compound; symmetry; case; method; remark; a-axis κph within one 100 nm crystallite [W/m-K]; grain-interior phonon thermal conductivity parallel to b at 100 nm grain size [W/m-K]; lattice thermal conductivity along the c axis within a single 100 nm grain [W/m-K]
triclinic ordered CuIn0.5Al0.5Se0.5S1.5; P1, no. 1; at T = 300 K; r2SCAN meta-GGA; -; 2.4; 2.3; 2.3
orthorhombic InOCl; Pmmn, no. 59; at T = 600 K; r2SCAN+rVV10; -; 3.6; 3.3; 0.36
tetragonal ordered CdSn0.5Si0.5As2; I-4, no. 82; at T = 300 K; r2SCAN+rVV10; -; 2.7; 2.7; 2.2
trigonal Sr2ZnCoO2Se2; P3m1, no. 156; at T = 300 K; r2SCAN meta-GGA; -; 4.9; 4.9; 2.1
Ba3Mn2S7; I4/mmm; at 300 K; r2SCAN meta-GGA; "metallic, and in good metals electrons carry most of the heat; the lattice part leaves out scattering by electrons, so may be too high"; 1.1; 1.1; 0.48
orthorhombic Y3InS6; Pnnm, no. 58; at T = 300 K; r2SCAN meta-GGA; -; 0.91; 0.96; 2.3
Mn2VF6; P42/mnm; at 300 K; r2SCAN+U; -; 4.8; 4.8; 6.7
tetragonal KMnP; P4/nmm, no. 129; at T = 300 K; r2SCAN meta-GGA; -; 6.8; 6.8; 1.4
monoclinic ordered Mg0.75Zn0.25V2O4; C2, no. 5; at T = 600 K; r2SCAN+U; -; 6.2; 6.5; 6.1
La4N2S3; Pnnm; at 300 K; r2SCAN meta-GGA; -; 1.5; 1.5; 4.6
La2CrO2Se2; P-1; at 600 K; r2SCAN meta-GGA; -; 1.6; 1.7; 1.1
collinsite (Ca2Mg(PO4)2·2H2O); -; at T = 300 K; r2SCAN meta-GGA; -; 3.6; 3.5; 2.6
SrLa2Te4; I-42d; at 600 K; r2SCAN+rVV10; -; 0.67; 0.67; 0.69
CuNb(PO4)2; P21/m; at 600 K; r2SCAN meta-GGA; -; 1.5; 1.9; 1.5
La2Cu2O5; C2/m; at 600 K; r2SCAN meta-GGA; -; 1.9; 2.6; 2.0
tetragonal AgGa5S8; P-42m, no. 111; at T = 600 K; r2SCAN meta-GGA; -; 1.9; 1.9; 0.38